Calculated properties

crystal & symmetry & case & method & remark & result \\
\hline
HfZrS2Te2 & P-3m1 & (0001)-plane biaxial strain: +0.5% & rVV10 & - & D(E) averaged from about 0.2 eV below to about 0.2 eV above EF 0.343 states/eV per atom; E(ε) − E(0) 0.496 meV per atom; mean in-plane normal stress in the tension-positive convention 0.581 GPa \\
ZrCu2Hg & Fm-3m & - & PBEsol+SOC & - & D(E) averaged from about 0.2 eV below to about 0.2 eV above EF 0.333 states/eV per atom; average vF 5.393 10⁵ m/s \\
NbPt2 & Immm & under uniaxial strain of +1% in the [010] direction & rMS-RPBEl & - & D(E) averaged from about 0.2 eV below to about 0.2 eV above EF 0.506 states/eV per atom; average vF 6.509 10⁵ m/s; E(ε) − E(0) 1.114 meV per atom; uniaxial tensile stress (negative in compression) 2.340 GPa \\
Hf3Co & P4/mmm & - & DFT-PBEsol & doubtful & D(E) averaged from about 0.2 eV below to about 0.2 eV above EF 1.079 states/eV per atom \\